Computed values

r2SCAN with HSE06 band edges predicts that Nd on Zn's site in Zn3BeSe4 (P-43m) (in the growth that favours it most) (remark: further charges may be stable) has a midgap formation energy of 1.98 eV. r2SCAN with HSE06 band edges predicts that a nitrogen-site vacancy (V_N) in orthorhombic MgGeN2 (Pna2_1) (4a position (0.1, 0.14, 0.41), optimal growth conditions for forming this defect) has a midgap formation energy of 1.71 eV. r2SCAN with HSE06 band edges predicts that a phosphorus-for-nitrogen substitution (P_N) in BeCN2 (I-4m2) (Δμ from equilibrium with the host's decomposition products) (remark: further charges may be stable) has a midgap formation energy of 6.12 eV. r2SCAN with HSE06 band edges predicts that interstitial Si in Ag2SiSe3 (P21/c) (in the growth that favours it most) (remark: further charges may be stable) has a midgap formation energy of 2.37 eV. r2SCAN+rVV10 with HSE06 band edges gives a tellurium self-interstitial (Te_i) in Ba5SnTe6 (C2/m) (under the most favorable growth conditions for the defect) (remark: further charges may be stable) a midgap formation energy of 1.39 eV. r2SCAN with HSE06 band edges gives a carbon-for-nitrogen substitution (C_N) in In2AlN3 (Cmc2_1) (Wyckoff position 8b (0.15, 0.18, 0.6), chemical potentials fixed by the host's decomposition products) a midgap formation energy of 3.58 eV. r2SCAN with HSE06 band edges gives a nitrogen-for-sulfur substitution (N_S) in SrLuCuS3 (Cmcm) (Wyckoff 4c, x = 0, y = 0.93, z = 0.25, in the chemical potential limit that most favors the defect) (remark: further charges may be stable) a midgap formation energy of 2.45 eV. r2SCAN+rVV10 with HSE06 band edges gives a mercury-site vacancy (V_Hg) in Ag2HgSnSe4 (Pmn2_1) (under the most favorable growth conditions for the defect) a midgap formation energy of 1.24 eV. r2SCAN with HSE06 band edges gives O vacancy in LaRhO3 (Pnma) (site 8d at 0.2 0.55 0.7, in the growth that favours it most) (remark: further charges may be stable) a midgap formation energy of 1.85 eV. r2SCAN+rVV10 with HSE06 band edges gives a copper-site vacancy (V_Cu) in Cu2CdGeTe2Se2 (Fmm2) (under the most favorable growth conditions for the defect) a midgap formation energy of 0.05 eV. r2SCAN with HSE06 band edges gives the hydrogen interstitial (H_i) in Li2CaGeO4 (I-42m) (under the most favorable growth conditions for the defect) a midgap formation energy of 1.56 eV. r2SCAN with HSE06 band edges predicts that a zinc-for-zirconium substitution (Zn_Zr) in ordered Hf0.5Zr0.5O2 (P2_1) (under the most favorable growth conditions for the defect) (remark: further charges may be stable) has a midgap formation energy of 0.27 eV. r2SCAN with HSE06 band edges predicts that Cl on O's site in InSiO3 (P-31m) (in the growth that favours it most) has a midgap formation energy of 1.45 eV. r2SCAN with HSE06 band edges gives yttrium on the strontium site (Y_Sr) in SrY2O4 (Fd-3m) (under the most favorable growth conditions for the defect) (remark: further charges may be stable) a midgap formation energy of -1.23 eV. r2SCAN+rVV10 with HSE06 band edges gives calcium on the yttrium site (Ca_Y) in LiCaYBr6 (P-31c) (under the most favorable growth conditions for the defect) (remark: further charges may be stable) a midgap formation energy of 0.30 eV. r2SCAN with HSE06 band edges predicts that a magnesium-for-aluminum substitution (Mg_Al) in ordered Sc0.125Al0.875N (Cm) (2a position (0.51, 0, 0.01), optimal growth conditions for forming this defect) (remark: further charges may be stable) has a midgap formation energy of 0.28 eV.